compound	system	method	remark	overall reaction energy per atom removed [eV]
HfF4(100) slab	reaction Hf* + 4 F* + 4 iPrOH(g) → Hf vacancy + Hf(OiPr)4(g) + 4 HF(g) at a top Hf atom (originally bonded to 6 F), surface area of 1.52 nm² per cell	HSE06-D3(BJ)//r²SCAN+rVV10	r2SCAN+rVV10 missed its lab check on which materials etch	4.77